Simulation summary

| compound | space group | case | experimental value | theory | remark | surface energy [J/m²] |
|---|---|---|---|---|---|---|
| Ga6P5Sb | Cm, no. 8 | (010) slab, 5.9 Å film | - | DFT (LDA) | doubtful: it includes the strain energy of another functional's geometry | 1.03 |
| wurtzite cadmium oxide | - | (11-20) slab, 7.2 Å film | CdO (Fm-3m): mean surface energy 0.5 J/m² (rough surface enthalpy from heat of dissolution of powder, heat of solution calorimetry) | DFT-r2SCAN | doubtful: it includes the strain energy of another functional's geometry | 0.95 |
| Ba4Sr4Ca5 | I4/m | (100) surface, 14.8 Å film | - | DFT-PBEsol | - | 0.41 |
| As2CoU | P4/nmm, no. 129 | (100) slab, 3.9 Å film | - | DFT-PBEsol | - | 1.34 |
| In2IrZn | P6_3/mmc, no. 194 | (11-20) slab, 11.1 Å film | - | DFT-PBEsol | - | 1.11 |
| Co2LaP2 | P4/nmm, no. 129 | (100) slab, 4.0 Å film | - | PET-OMat-S (machine-learned potential) | - | 1.08 |
| Ba4BrHN2 | R-3m, no. 166 | (11-20) slab, 10.0 Å film | - | DFT-PBEsol | - | 0.51 |
| Ba2SrMg | P4/mmm | (110) surface, 12.2 Å film | - | r2SCAN+SOC | - | 0.38 |